First-principles data

MACE-MPA-0 (machine-learned potential) run on NiPt4Sc in Cmmm (remark: doubtful: the cell and its end members may not have kept one structure) finished: enthalpy of mixing ΔH_mix from the P6/mmm end members ScNi5 and ScPt5 = -68.17 meV per atom